DFT results

Formula  Space group  System  Theory  Remark  Result
pristine wurtzite ZnO(10-10)  -  surface O atom (bonded to 3 Zn, and to Ge of the adsorbate; level with the adsorbate-free surface's top heavy atom) beside reacted GeH4 (split into GeH3 (on O) and H (on Zn)), 0.75 nm⁻² coverage  r2SCAN ΔSCF on r2SCAN+rVV10 geometries  its lab check passed, but had no case like this; other products may be lower  core-level O 1s binding energy (from the vacuum level of the adsorbate-free surface, calibrated to one measured line) 536.35 eV; core-level O 1s binding-energy shift (relative to the substrate's own line) 0.88 eV; initial-state part of the O 1s shift (relative to the substrate's own line) 0.54 eV; final-state (screening) part of the O 1s shift (relative to the substrate's own line) 0.34 eV
N on O's site near the interface of amorphous Al2O3 on amorphous InGaZn4O7  -  6.4 Å into the amorphous InGaZn4O7 from interface 1  HSE06  one site in one model; shallow levels aren't counted; a nearby site is lower; a lower state of another sort isn't counted; includes a wider rearrangement of the stack; a more oxidized form may be more stable  stable charge with the Fermi level at the VBM of amorphous InGaZn4O7 5 e
clean Mo(110) + 1.2 H/nm²  -  recoil ejection of Mo from the surface, Mo pushed directly away from the surface along its normal, 10 Mo-Mo and 1 Mo-H bonds holding it, 1.11 Å beneath the uppermost atom, 0.84 nm² cell at 0 K  r2SCAN+rVV10 on r2SCAN geometries  the same calculation in r2SCAN missed its lab check on differences between elements' cohesive energies  frozen-atom removal energy (to take neutral Mo far away with every atom frozen) 7.77 eV
a-HfO2 (6.7 OH/nm²)  -  band of the bend of OH bonded to two Hf (the highest in wavenumber of 6 such; one mode per cell) at the reacting site before the step O-H* + O-HfCl3* → (O)2HfCl2* + HCl (earlier: HfCl4 binds at O-H and loses Cl as HCl), A_cell = 1.2 nm²  r2SCAN+rVV10  such values missed their lab check in r2SCAN+rVV10; one small patch, and a learned potential made the glass  harmonic wavenumber 1320 cm-1; harmonic wavenumber with D in place of H 955 cm-1
the reactant complex of the gas-phase ligand exchange AlH(CH3CH(CH3)O)(CH3) + AlH3 → AlH2(CH3CH(CH3)O) + AlH2(CH3)  -  singlet  r2SCAN-D4//ωB97X-D3(BJ)  not checked against measurements  enthalpy at 298 K relative to the separated reactants -198.3 kJ/mol
a bilayer of ZrSSe (S-Zr-Se from the bottom) on SnS2 midway between AbC AcB and AbC BaC stacking  -  sites lettered from the bottom, anions in capitals, strained to a common lattice  optB86b-vdW  not checked against measurements; sensitive to the choice of valence shells  energy relative to AbC AcB stacking 7.00 meV per unit cell; interlayer spacing between the facing atomic planes 3.077 Å
freestanding Hf0.5Zr0.5O2 membrane with (011) faces and 8 cation layers, derived from the polar oIII polymorph (Pca2_1)  -  alternating hafnium and zirconium planes, polar direction c, 1 by 2 cell of area 75 Å² in which the positive face gains 3 OH⁻ and the negative face gains 3 H⁺  r2SCAN+rVV10  the same calculation in HSE06 missed its lab check; it may have no barrier to the lower form; sensitive to the arrangement of H; only metastable; the k-mesh can miss a band edge  ionisation energy (from the bulk band edge, polarization's positive face) 6.53 eV; ionisation energy (from the bulk band edge, polarization's negative face) 6.72 eV
aluminum and molybdenum co-doped ZrO2, antipolar orthorhombic phase (Pbca), at 12.5% and 6.25% of cation sites, respectively  -  zero stress, one Zr26Al4Mo2O64 special quasirandom structure (SQS)  LDA  not checked against measurements  shortest edge of the pseudocubic cell 4.938 Å; middle edge of the pseudocubic cell 4.985 Å; longest edge of the pseudocubic cell 5.154 Å
orthorhombic Hf0.5Zr0.5O2(100) on amorphous SiO2  -  O atom (bonded to 1 Si at 1.64 Å, 1 Hf at 2.15 Å and 1 Zr at 2.21 Å; 3.0 Å from the defect's centre; 0.1 Å into the orthorhombic Hf0.5Zr0.5O2 from the interface) at an O vacancy with added F (charge +1; 0.7 Å into the orthorhombic Hf0.5Zr0.5O2 from the interface) in a stack  PBEsol ΔSCF on HSE06 geometries  atoms' shifts narrowly missed their lab check; one small model of the interface; the alloy is an ordered stand-in  core-level O 1s binding-energy shift (relative to the same atom without the defect) 0.32 eV; initial-state part of the O 1s shift (relative to the same atom without the defect) 0.36 eV; final-state (screening) part of the O 1s shift (relative to the same atom without the defect) -0.04 eV
decomposition of surface-bound Si2H6 to surface-bound SiH3SiH2 and H on Rh(111) with 11.9 coadsorbed F atoms per nm²  -  lateral cell area: 1.01 nm²  rev-vdW-DF2  the saddle has no imaginary mode on a rigid slab; a reactant or product has no intact minimum  Si-H distance in the transition state (breaking bond) 2.33 Å; net Bader charge on the adsorbate in the transition state 0.86 e; zero-point correction to the forward barrier -0.05 eV
fluorine-terminated silicon (100) in the 2×1 reconstruction (one F at each end of every dimer)  -  one impact of a neutral 25 eV Cl atom, at normal incidence onto a 0 K slab, aimed 0.1 Å from the highest Si, flight line 0.59 Å from F (1.5 Å above the top) and 0.10 Å from Si (at the top), depth below the top host atom, heights above it negative  r2SCAN molecular dynamics  one trajectory, not a mean  kinetic energy of the projectile (at 34.1 fs) 8.33 eV; kinetic energy of the projectile (at 44.4 fs) 5.32 eV; kinetic energy of the projectile (at 140.9 fs) 0.31 eV; kinetic energy of the projectile (at 251.8 fs) 1.69 eV; kinetic energy of the projectile (at 338 fs) 0.11 eV; kinetic energy of the projectile (at 456.8 fs) 0.80 eV
ordered AlSb0.125As0.875  F-43m, #216  substitutional Hf impurity at the Al site, site 16e of an ordered alloy, 4 As neighbours, ⟨d⟩ = 2.48 Å  HSE06  -  distance from the Hf atom to its nearest neighbour, As (charge +1) 2.59 Å; displacement of the Hf atom from the lattice site (charge +1) 0.05 Å; distance from the Hf atom to its nearest neighbour, As (charge 0) 2.61 Å; displacement of the Hf atom from the lattice site (charge 0) 0.05 Å
alpha-GeSe  Pnma, #62  substitutional As impurity at the Se site  HSE06  may be too deep; a charge may not be stable; not checked against measurements  transition level above valence band (0/-1) 0.18 eV
the reaction Cu(hfac)(vtms)(g) + 1/2 CH3CH(CH3)OH(g) → Cu(s) + Hhfac(g) + vtms(g) + 1/2 CH3C(CH3)O(g)  -  Hhfac: hexafluoroacetylacetone (enol), hfac: hexafluoroacetylacetonate, vtms: vinyltrimethylsilane, SiC5H12  r2SCAN+rVV10//rev-vdW-DF2  this method missed its lab check, putting depositions too far uphill  electronic reaction energy 0.43 eV; reaction free energy with each gas at 1 bar (200 °C) -0.55 eV; reaction free energy with each gas at 1 bar (300 °C) -0.74 eV; reaction free energy with each gas at 1 bar (400 °C) -0.92 eV
wurtzite AlN  -  substitutional Na impurity at the Al site, charge -1, spin 1/2, about Cs symmetry, nucleus: Al with 4 N at 1.81 to 1.91 Å, 5.12 Å from the atom with the most spin, mean of 2 alike  HSE06  -  quadrupole coupling eQVzz/h of ²⁷Al -7.28 MHz; field-gradient asymmetry η 0.23; net spin on the atom (in its Voronoi cell) 0.000 electrons
aqueous cleavage of the Ga-O bond of Ga(OH)2(H2O)-OSn(OH)3 (a cluster model of an oxide of In, Ga, Zn or Sn, such as IGZO or ITO) by water  -  3 extra explicit H2O, pure water, hydrolysis reaction  LC-ωPBE-D3(BJ)/SMD//B3LYP-D4  this method missed its lab check; the change with temperature is unreliable; the metal has fewer neighbors than in many solids, so may react far more easily than its film; the metal may hold too few waters; ωB97M-V's barriers on metals are below measured ones; forms with a further bridge, which can be much lower, were left out  log10 of the Eyring rate per bond in s⁻¹ (80 °C, in pure water) 8.4; log10 of the Eyring rate per bond in s⁻¹ (160 °C, in pure water) 9.4
B-Nb2O5  C2/c, #15  Cr at an interstitial site, growth conditions chosen to minimise the dopant's formation energy, Cr chemical potential -1.45 eV referenced to the element  r2SCAN with HSE06 band edges  a lower state may be missing; an unsure finite-size correction; not checked against measurements  formation energy with Fermi level at valence band top (charge +6) -13.68 eV; formation energy with Fermi level at valence band top (charge +5) -12.74 eV; formation energy with Fermi level at valence band top (charge +4) -11.33 eV
otherwise H-covered Ge(110)  -  reaction Si2Cl6(g) → Si2Cl5* + Cl* (dissociative adsorption) at two bonded surface atoms (bare Ge and bare Ge), 1.36 nm² cell  transition-state theory on HSE06-D3(BJ)//r2SCAN+rVV10  r2SCAN+rVV10 missed its lab check on barriers  log10 of the rate of crossing the barrier in s⁻¹ (from the gas at 1 Torr, per free site, 300 °C) 0.4; log10 of the rate of crossing the barrier in s⁻¹ (from the gas at 1 Torr, per free site, 400 °C) 0.4; log10 of the rate of crossing the barrier in s⁻¹ (from the gas at 1 Torr, per free site, 500 °C) 0.4; log10 of the rate constant of crossing the barrier in s⁻¹ (from the adsorbed state, 300 °C) 7.3; log10 of the rate constant of crossing the barrier in s⁻¹ (from the adsorbed state, 400 °C) 8.0; log10 of the rate constant of crossing the barrier in s⁻¹ (from the adsorbed state, 500 °C) 8.5
amorphous InGaZnO4 with 6.9 OH per nm²  -  C atom (in C6H17HfN2O; bonded to 3 H and N; C-N 1.45 Å) of the adsorbed product of the step O-Hf(NEtMe)3* + H2O → O-Hf(NEtMe)2(OH)* + HNEtMe (earlier: Hf(NEtMe)4 binds at O-H and loses NEtMe as HNEtMe), coverage 0.86 per nm²  HSE06 ΔSCF on r2SCAN+rVV10 geometries  not checked against measurements; one small patch, and a learned potential made the glass; the surface is metastable, as it has a lower form; the product may have lower forms  core-level C 1s binding-energy shift (relative to C bonded to 3 H and N in gaseous Hf(NEtMe)4, a mean over 4 such atoms) -1.00 eV
the first intermediate in the aqueous cleavage of the Si-O bond of Si(OH)3-OAs(OH)2 (a cluster model of arsenic-doped oxide) by HF with H3PO4  -  3 further explicit waters, etchant at 1 mol/L, its parts already together, associative path; at this point: adduct  B3LYP-D4/C-PCM  -  Si-O distance (bond to the leaving group) 1.690 Å; Si-F distance (new bond) 1.735 Å; angle between the new bond and the bond to the leaving group 90 degrees
Ni(dmap) adsorbed on Ni/Si-terminated NiSi(111) precovered with 10.4 O per nm²  -  1.54 nm² cell, dmap: 1-dimethylamino-2-propoxide  r2SCAN+rVV10//rev-vdW-DF2  the same calculation in rev-vdW-DF2 missed its lab check on clean surfaces; the surface itself rearranges; the layer rearranges into a lower form than its reference; the layer has a lower arrangement that the search missed; may include a further rebuilding of the surface; the clean surface's cell may differ in width; it binds differently on the clean surface  change in adsorption energy from the clean surface (positive if weaker) 0.27 eV
bilayer of H-WSTe (S-W-Te from the bottom) on H-WSTe (Te-W-S from the bottom) in AbA BaB stacking  -  stacking notation starts at the bottom, capitals mark anions  r2SCAN+rVV10  not checked against measurements  valence band maximum relative to the vacuum above (at Γ) -3.809 eV; share of the valence band maximum on layer 1 from the bottom 50 %; share of the valence band maximum on layer 2 from the bottom 50 %; conduction band minimum relative to the vacuum above (at 0.56 of the way from Γ to K) -3.133 eV; share of the conduction band minimum on layer 1 from the bottom 50 %; share of the conduction band minimum on layer 2 from the bottom 50 %
zinc-blende GaAs  F-43m  interstitial B, charge -1, no free-carrier scattering  HSE06 (partly with r2SCAN force constants) + T-matrix and Boltzmann transport  the same calculation in r2SCAN missed its lab check on dopants that give free carriers; the defect's scattering is probably a little low; from a small supercell, whose images affect the defect strongly  threshold defect concentration (lowering the lattice thermal conductivity at 300 K by 10%) 3e+18 cm⁻³; threshold defect concentration (lowering the lattice thermal conductivity at 300 K by 50%) 4.3e+19 cm⁻³
amorphous In-Ga oxide (In:Ga = 2:1)  -  O atom (bonded to 3 In; 3.38 Å from the defect) at interstitial H (charge -1; as a hydroxyl; nearest metals Ga at 2.3 Å, In at 2.4 Å, In at 2.5 Å, In at 2.7 Å and In at 2.8 Å)  LAK on r2SCAN geometries  such values missed their lab check; a learned potential made the glass; it may ionize in a larger cell; metals trap two of the electrons, and in HSE06 such forms are almost never as stable as charge +1  quadrupole coupling C_Q of ¹⁷O -3.49 MHz